DFT results

[r2SCAN meta-GGA] cubic yttrium(III) oxide (No. 206), silicon–nitrogen complex (SiY–NO), charge +2, C1 symmetry, local vibrational mode: the 5th highest of 5, mainly a stretch of O-N (remark: its lab check passed, but had no case like this; may lie within the host's longitudinal optical band): isotope shift of the harmonic wavenumber (¹⁵N in place of ¹⁴N at the defect's N) = -8.6 cm-1, isotope shift of the harmonic wavenumber (¹⁸O in place of ¹⁶O at an O 1.60 Å from the defect's N) = -18.9 cm-1
[DFT (PBEsol)] OH-terminated α-cristobalite SiO2(101) with 4.9 single Si-OH groups per nm², band of the bend of OH bonded to Si (one mode per cell) at the reacting site before the step Hf-O-H* + GaMe3 → Hf-O-GaMe2* + CH4 (earlier: HfCl4 binds at O-H and loses Cl as HCl, then H2O replaces the grafted group's Cl with OH, releasing HCl (three times)), 1.6 nm² cell (remark: such values missed their lab check in r2SCAN+rVV10): harmonic wavenumber = 1106 cm-1